DFT results

When Mn on Al's site in alpha-Al2O3 (R-3c) (charge -1, spin 5/2, about C3 symmetry, nucleus: Al with 6 O at 1.81 to 1.98 Å, 3.63 Å from the atom with the most spin, mean of 3 alike) is calculated with HSE06 (remark: the isotropic part lacks core polarization), the isotropic ²⁷Al hyperfine coupling a is 1.12 MHz and the axial ²⁷Al hyperfine coupling b (A∥ = a + 2b) is 0.43 MHz.
When Tc on Al's site in wurtzite AlN (P63mc) (charge +2, spin 1, about C3v symmetry, nucleus: Al with 4 N at 1.87 to 1.96 Å, 3.19 Å from the atom with the most spin, mean of 3 alike) is calculated with DD-PBE0 on HSE06 geometries (remark: the isotropic part lacks core polarization), the isotropic ²⁷Al hyperfine coupling a is 6.01 MHz and the axial ²⁷Al hyperfine coupling b (A∥ = a + 2b) is 1.34 MHz.
When the Al_Si–K_i pair in α-quartz SiO2 (P3221, no. 154) (charge +1, spin 1/2, about C1 symmetry, nucleus: Al with 4 O at 1.68 to 1.79 Å, part of the defect, 1.79 Å from the atom with the most spin) is calculated with DD-PBE0 on HSE06 geometries (remark: HSE06, which gave the structure, may spread the hole too far; the isotropic part lacks core polarization), the isotropic ²⁷Al hyperfine coupling a is -32.8 MHz and the axial ²⁷Al hyperfine coupling b (A∥ = a + 2b) is -0.59 MHz.
When the Al_Zr–Sc_Hf pair in ordered Hf0.5Zr0.5O2 (Pc, no. 7) (polar orthorhombic phase, Hf and Zr in alternate (001) planes, charge -1, spin 1/2, about C1 symmetry, nucleus: Al with 6 O at 1.92 to 2.00 Å, part of the defect, 1.94 Å from the atom with the most spin) is calculated with HSE06 (remark: this charge is never the stable one; the isotropic part lacks core polarization), the isotropic ²⁷Al hyperfine coupling a is -25.4 MHz and the axial ²⁷Al hyperfine coupling b (A∥ = a + 2b) is 1.03 MHz.
We ran PBEsol on HSE06 geometries on the Al_B–B_N pair in h-BN (P63/mmc, no. 194) (at the measured lattice, charge +1, spin 1/2, about Cs symmetry, nucleus: Al with 3 N at 1.77 to 1.99 Å, part of the defect, 2.19 Å from the atom with the most spin) (remark: the isotropic part lacks core polarization) and found that its isotropic ²⁷Al hyperfine coupling a is 154 MHz and its axial ²⁷Al hyperfine coupling b (A∥ = a + 2b) is 14.9 MHz.
When the Al_Si–Al_Si pair in sinoite (Si2N2O) (charge 0, spin 1, about C1 symmetry, nucleus: Al with 1 O at 1.70 Å and 3 N at 1.81 to 1.87 Å, part of the defect, 1.87 Å from the atom with the most spin) is calculated with PBEsol on HSE06 geometries (remark: the isotropic part lacks core polarization), the isotropic ²⁷Al hyperfine coupling a is -9.34 MHz and the axial ²⁷Al hyperfine coupling b (A∥ = a + 2b) is -0.20 MHz.
When the Al_La–Al_La pair in hexagonal La2O3 (charge +1, spin 1/2, about C1 symmetry, nucleus: Al with 4 O at 1.77 to 1.86 Å and 1 Al at 2.65 Å, part of the defect, 5.96 Å from the atom with the most spin) is calculated with r2SCAN on HSE06 geometries (remark: the isotropic part lacks core polarization), the isotropic ²⁷Al hyperfine coupling a is -0.10 MHz and the axial ²⁷Al hyperfine coupling b (A∥ = a + 2b) is 0.09 MHz.
We ran r2SCAN on HSE06 geometries on the Al_Si–Be_Si pair in 4H-SiC (4H polytype, charge -1, spin 1, on the hexagonal site of Si and the hexagonal site of Si, about C1 symmetry, nucleus: Al with 4 C at 1.96 to 2.01 Å, part of the defect, 3.63 Å from the atom with the most spin) (remark: the ground state is unsure; rough, as it's sensitive to the k-mesh; the isotropic part lacks core polarization) and found that its isotropic ²⁷Al hyperfine coupling a is -8.09 MHz and its axial ²⁷Al hyperfine coupling b (A∥ = a + 2b) is 4.31 MHz.